Calculated properties

* monoclinic Sn3CuAu2 [No. 12]: DFT (PBEsol) B0 91 GPa
* Au3Ag12Cu [P4/mmm], Pb substituting for Ag (site 1 of 5), 1 in 24: PBEsol+D3(BJ) (remark: doubtful: it includes the strain energy of another functional's geometry) substitutional energy 0.36 eV
* (1 0 0) tetragonal CaKAs surface [No. 129], 7.6 Å film: HSE03 theoretical band-gap energy 1.13 eV
* (0 0 1) monoclinic LaBrI2 surface [No. 11], 7.5 Å film: r2SCAN meta-GGA electron affinity χ 3.89 eV
* tetragonal GaPd14V [No. 123], neutral v_Pd (site 5 of 5), 32-atom cell: r²SCAN+rVV10 density of states within about 0.4 eV of the Fermi energy 0.981 states/eV per atom
* monoclinic Zn4Be2SeTe5 [No. 8], Al_Zn (site 4 of 4), 1 in 12: DFT (PBEsol) (remark: doubtful) substitutional energy 1.18 eV
* triclinic Sn2Hg2AgCu3S4Se4 [No. 1]: r2SCAN meta-GGA theoretical band-gap energy 0.00 eV
* BeP2 [P21/c], (001) surface, 6.9 Å film: HSEsol ionization potential 5.55 eV